Task: estimate the r2SCAN meta-GGA result for Ir1 Pr2 Si3 (space group P6/mmm) (remark: 4f moments left out).
Answer: net magnetization 0.00 μB/atom

Task: estimate the r2SCAN meta-GGA result for C4 Ta1 Ti4 (space group C2/m).
Answer: net magnetization 0.00 μB/atom

Q: What does r2SCAN+rVV10 give for Cu2MgSiSe2S2 (space group C2)?
A: The net magnetization is 0.00 μB/atom.

Task: estimate the r2SCAN meta-GGA result for Ag1 Au2 Cu1 (space group P4/mmm).
Answer: net magnetization 0.00 μB/atom

Task: estimate the r2SCAN+rVV10 result for Hg3TeS2 (space group Cc).
Answer: net magnetization 0.00 μB/atom

Task: estimate the r2SCAN meta-GGA result for fluoro-tremolite Ca2Mg5Si8O22F2.
Answer: net magnetization 0.00 μB/atom

Task: estimate the r2SCAN meta-GGA result for Al1 O3 Si1 (space group P-31m).
Answer: net magnetization 0.00 μB/atom

Q: What does r2SCAN+rVV10 give for Br6 K2 Se1 (space group Fm-3m)?
A: The net magnetization is 0.00 μB/atom.